Simulation summary

1. LiMnOS in R3m, under 8 GPa pressure: DFT-PBE density of states within about 0.2 eV of the Fermi energy 0.494 states/eV per atom, average band velocity magnitude at EF 2.417 10⁵ m/s, spin polarization near the Fermi level -19.27 %, largest on-site spin moment 2.293 Bohr magnetons
2. Sn2PbSi in R3m, uniaxial strain ∥ [0001]: +2%: PBEsol+D3 density of states within about 0.2 eV of the Fermi energy 0.134 states/eV per atom